Calculated properties

compound; theory; remark; result
amorphous Sb45Se55; r2SCAN with HSE06's shift; "a learned potential made the glass; this method failed a lab check: Tauc gap, between like materials"; theoretical Tauc bandgap Eg 1.12 eV
Si21.4K11.5P5.3O61.8 glass; r2SCAN; a learned potential made the glass; total dielectric constant (electronic + ionic) 5.02
SbTe glass (atomic ratio Sb:Te = 34:66); r2SCAN with HSE06's shift; "a learned potential made the glass; this method failed a lab check: Tauc gap, between like materials"; theoretical Tauc bandgap Eg 0.700 eV
Si21Mg15.6B2.3O61.1 glass; r2SCAN with HSE06's shift; a learned potential made the glass; "theoretical Tauc bandgap Eg 6.03 eV; real part of the refractive index at 633 nm 1.552"
Si32.2Mg1.7O66.1 glass; a learned potential; -; "density 2.209 g/cm3; atom density 66.40 atoms/nm³; mean coordination number (CN) of cations 4.02"
Si23.6Y11.6O64.7 glass; r2SCAN with HSE06's shift; a learned potential made the glass; "theoretical Tauc bandgap Eg 6.47 eV; real part of the refractive index at 633 nm 1.663"
Nb14.3Ta14.3O71.4 glass; r2SCAN with HSE06's shift; a learned potential made the glass; "theoretical Tauc bandgap Eg 4.27 eV; real part of the refractive index at 633 nm 2.168"
GeTeSe glass (atomic ratio Ge:Te:Se = 30:22:48); r2SCAN with HSE06's shift; "a learned potential made the glass; this method failed a lab check: Tauc gap, between like materials"; theoretical Tauc bandgap Eg 1.22 eV